[optB88-vdW] Hf2NbZr3GeSi2 (space group #38) (remark: doubtful: it includes the strain energy of another functional's geometry): mixing enthalpy with respect to P-62m Hf3Zr3GeSi2 and P-62m Nb3Zr3GeSi2 = -10.02 meV atom⁻¹